{"compound": "TaZn2Si", "space_group": "P4/mmm", "method": "HSE", "ΔEf [eV per atom]": 0.0}